With r2SCAN+rVV10, we obtain for SnRbBrCl₂ (P2₁/m) a magnitude of e²qQ/h at the Cl site of 23.9 MHz and a highest-frequency Cl NQR line of 11.9 MHz.